Calculated properties

Crystal; Case; Theory; Remark; IIR per cell (E ⊥ surface) [km/mol]
α-cristobalite SiO2(101) with 4.9 single silanols per nm²; "band of the antisymmetric Si-Cl stretch of Cl bonded to Si (mixed with the skeletal bend at Si bonded to three Cl and O; 3 modes per cell) at the reacting site after the step Hf-O-H* + SiCl4 → Hf-O-SiCl3* + HCl (earlier: HfCl4 binds at O-H and loses Cl as HCl, then H2O replaces the grafted group's Cl with OH, releasing HCl (three times)), 1.6 nm² cell"; r2SCAN+rVV10; "not checked against measurements; the product may have lower forms"; 180